Simulation summary

When V5RuSi2 [P-4m2] is calculated with r2SCAN (remark: metallic, and in good metals electrons carry most of the heat), the electronic thermal conductivity by Wiedemann Franz at 300 K is 15 W/(m K), the bulk over shear modulus is 1.65, the longitudinal sound speed is 7.85 km/s, the transverse sound speed is 4.55 km/s, the mean sound speed is 5.05 km/s, the Debye temperature is 644 K and the minimum lattice thermal conductivity is 1.7 W/(m K). When SrInPuBr6 [P-31c] is calculated with r²SCAN+rVV10, the electron mass (in the ab plane) is 50 m_e.